tetragonal Mn2GaGe (manganese gallium germanide) (space group I4mm), (110) face, d_slab = 7.7 Å | DFT (PBEsol) (remark: doubtful) | E_vac − E_F: 4.64 eV
tetragonal CaPd4Ge2 (calcium palladium germanide) (space group P42/mnm), Li_Pd defect, substituted fraction x = 1/16 | HSE06 hybrid DFT | DOS within ~0.4 eV of E_F: 0.365 states/eV per atom
Ca3Pt4Ga4 (space group I-42m) | r2SCAN meta-GGA | a: 7.701 angstrom | cell length c: 7.697 angstrom
FePd2Ni5 (space group I4/mmm), neutral Pd vacancy, 32-atom cell, from the pure elements | optPBE-vdW (remark: doubtful: it includes the strain energy of another functional's geometry) | defect formation enthalpy ΔH_f: 0.84 eV
orthorhombic CoPS (space group Pmn21), (010) face, d_slab = 8.7 Å | r2SCAN+rVV10 (remark: doubtful) | E_vac − E_F: 5.24 eV
Ti3Ir (space group Fm-3m) | PET-OMAD-S (machine-learned potential) | lowest zone-centre optic mode frequency (negative when imaginary): 168.0 cm-1
WNiSi (tungsten nickel silicide), film with its surfaces parallel to the (001) planes, thickness: approx. 10 Å, indexing: ordered cell, substitution: Mo for outermost W | DFT (PBEsol) | DOS within ~0.2 eV of E_F: 0.627 states/eV per atom
tetragonal Sc-Ni-Zn compound Sc4Ni5Zn (space group P4/mmm), (110) face, d_slab = 6.6 Å | HSE06 hybrid DFT (remark: doubtful: it includes the strain energy of another functional's geometry) | surface energy σ: 1.37 J/m²
monoclinic Mg-Y-Ag compound MgYAg6 (space group C2/m), Ta_Y defect, substituted fraction x = 1/4 | HSE06 hybrid DFT | DOS within ~0.4 eV of E_F: 0.296 states/eV per atom
rhombohedral InAl4P3Sb2 (space group R3m), (11-20) face, d_slab = 6.2 Å | HSE06 hybrid DFT | theoretical E_g: 0.81 eV
tetragonal Zn4SSePoTe (space group I-4) | DFT (PBEsol) | reciprocal of the direction-averaged inverse hole effective mass: 0.137 m_e | Hill shear modulus: 24.88 GPa | Hill-averaged Young's modulus: 65.11 GPa | maximum zone-centre vibrational frequency of the computational cell: 273.1 cm-1 | Zn4SSeTe2–Zn4SSePo2 mixing energy (I-42m endmembers as reference): 1.191 meV atom⁻¹ | VRH Poisson's ratio: 0.308
trigonal SnGe12Si3 (space group P3m1), neutral Sn_Ge defect (site 3 of 12), 64-atom supercell, referenced to the pure elements | DFT-LDA (remark: doubtful: it includes the strain energy of another functional's geometry) | defect formation enthalpy ΔH_f: 0.06 eV